Calculated properties

Q: What does GAM give for Mg2CdSnSe4 (space group Pmm2)?
A: The calculated band gap is 0.00 eV.

Q: What does r2SCAN meta-GGA give for MnAg2Ga (space group P4/mmm)?
A: The density of states within about 0.4 eV of the Fermi level is 0.325 states/eV per atom and the largest spin moment on one atom is 3.864 μB.

Task: estimate the HISS result for Pd2CuGa (space group P4/mmm) ((001) in-plane biaxial strain of -0.8%).
Answer: volume 13.7 Å³ per atom

Q: What does vdW-DF-cx give for AgAlSe2 (space group R3m)?
A: The density of states within about 0.2 eV of the Fermi level is 0.147 states/eV per atom.